## ZnAlON (space group Pmc21), (120) surface
r2SCAN meta-GGA results
surface energy σ: 1.92 J m⁻²

## In₂Se₃(0001) surface (space group P3̄m1, trigonal)
r2SCAN+rVV10 results
surface energy σ: 0.13 J m⁻²

## In₃AsSe₃(001) surface (space group Cm, monoclinic)
r2SCAN+rVV10 results
remark: perhaps lowered by a distortion
surface energy σ: 0.57 J m⁻²

## Ti5GaSb2 (space group I4/mcm), (110) surface
r2SCAN meta-GGA results
surface energy σ: 1.52 J m⁻²

## In₃Al₈Sb₁₂As(13̄2) surface (space group P1, triclinic)
r2SCAN meta-GGA results
surface energy σ: 0.51 J m⁻²

## Hf₂TiO₆(110) surface (space group Pbcn, orthorhombic)
r2SCAN meta-GGA results
surface energy σ: 1.40 J m⁻²

## Ho₃Co₄Ga₄(110) surface (space group I4̄3m, cubic), spin-paired calculation
r2SCAN meta-GGA results
surface energy σ: 1.64 J m⁻²

## ScZrN₂(101̄1) surface (space group P6₃/mmc, hexagonal)
r2SCAN meta-GGA results
surface energy σ: 2.07 J m⁻²

## Cu2HgSnTe2S2 (space group Fmm2), (111) surface
r2SCAN+rVV10 results
surface energy σ: 0.42 J m⁻²

## Ba₆PtTi₅O₁₈(112̄0) surface (space group P3m1, trigonal)
r2SCAN+rVV10 results
surface energy σ: 1.33 J m⁻²

## ZrTi₅N₄(112̄) surface (space group C2/m, monoclinic)
r2SCAN meta-GGA results
surface energy σ: 1.70 J m⁻²

## La₂Rh₃Sn₅(101) surface (space group Ibam, orthorhombic)
r2SCAN+rVV10 results
surface energy σ: 1.14 J m⁻²

## Zr5Si4 (space group P41212), (102) surface
r2SCAN meta-GGA results
surface energy σ: 2.03 J m⁻²

## Ca₃Pd₂Cu(001) surface (space group Pnma, orthorhombic)
r2SCAN meta-GGA results
surface energy σ: 0.75 J m⁻²

## Cs₃AuSn₄(010) surface (space group Pmmn, orthorhombic)
r2SCAN meta-GGA results
surface energy σ: 0.18 J m⁻²

## La2IrGa (space group Amm2), (010) surface
r2SCAN meta-GGA results
surface energy σ: 0.93 J m⁻²

## Hf₄ON(101̄) surface (space group P2₁/c, monoclinic)
r2SCAN+rVV10 results
surface energy σ: 2.46 J m⁻²

## KNaTeO₃(0001) surface (space group P3̄, trigonal)
r2SCAN meta-GGA results
surface energy σ: 0.19 J m⁻²

## PrAsO(011) surface (space group Imm2, orthorhombic)
r2SCAN meta-GGA results
surface energy σ: 0.73 J m⁻²

## KPtGe₂(150) surface (space group Cmcm, orthorhombic)
r2SCAN meta-GGA results
remark: perhaps lowered by a distortion
surface energy σ: 0.50 J m⁻²

## ZrNiIr(112) surface (space group Imma, orthorhombic), spin-paired calculation
r2SCAN meta-GGA results
surface energy σ: 2.24 J m⁻²

## MgCdFe2Ti2(PO4)6 (space group R3), (11-26) surface
r2SCAN+U results
remark: perhaps lowered by a distortion
surface energy σ: 0.79 J m⁻²

## CuGa₂Te₄(114) surface (space group I4̄2m, tetragonal)
r2SCAN meta-GGA results
surface energy σ: 0.29 J m⁻²

## Sc₂GeS(100) surface (space group I4₁/amd, tetragonal)
r2SCAN meta-GGA results
surface energy σ: 0.78 J m⁻²